First-principles data

Formula; Symmetry; Case; Functional; Remark; Result
titanium tantalum niobium carbide Ti2TaNbC3; R3m, No. 160; -; r2SCAN meta-GGA; -; "lattice parameter a 3.119 angstrom; c lattice constant 29.74 angstrom; crystal density 8.065 g/cm^3; average nearest-neighbour interatomic distance 2.149 angstrom; min. internuclear distance 2.116 angstrom"
Hf2TlC MAX phase(10-10); -; 8.6 Å thick film; DFT (PBEsol); -; E_surf 2.5 J/m^2
intermetallic Ti2NbRh3; P4/mmm, No. 123; neutral Rh vacancy (VRh) (14-fold site), 24 atoms per supercell, pure elements as reference; HSE06 hybrid DFT; doubtful: it includes the strain energy of another functional's geometry; defect formation enthalpy ΔH_f 2.3 eV
silver lead bromide Ag2PbBr4; C2/m, No. 12; -; HSE03; -; computed min. direct gap 3.551 eV